Computed values

[PBEsol] Sr4SbPBr2 (I-4m2), external pressure of 2 GPa (remark: doubtful): average electronic part of the relative permittivity = 7.297, n_avg (long-wavelength limit, mean over directions) = 2.701
[PBEsol] MgCdO2 (R3m), at 2 GPa (remark: doubtful): average electronic part of the relative permittivity = 4.881, n_avg (long-wavelength limit, mean over directions) = 2.209
[PBEsol] Mg2Cd2HgTe5 (Imm2), +1.6% isotropic strain within the (100) plane (remark: doubtful): average electronic part of the relative permittivity = 8.167, n_avg (long-wavelength limit, mean over directions) = 2.858
[PBEsol] Mg2CdP2 (P3m1) (remark: doubtful): average electronic part of the relative permittivity = 11.88, n_avg (long-wavelength limit, mean over directions) = 3.447
[r²SCAN+D3(BJ)-ATM] LiCd2AlO4 (I-42m), cell parameters taken from LiZn2AlO4: average electronic part of the relative permittivity = 3.755, n_avg (long-wavelength limit, mean over directions) = 1.938, double refraction (ne − no) = 0.032
[r2SCAN] Li2ZnThTe4 (P2/m) (remark: doubtful): average electronic part of the relative permittivity = 8.803, n_avg (long-wavelength limit, mean over directions) = 2.967
[r2SCAN] MgAl2Se4 (P-42m): average electronic part of the relative permittivity = 4.936, n_avg (long-wavelength limit, mean over directions) = 2.222, double refraction (ne − no) = -0.077
[r²SCAN+D4] NaH2N (Pmmn): average electronic part of the relative permittivity = 2.703, n_avg (long-wavelength limit, mean over directions) = 1.644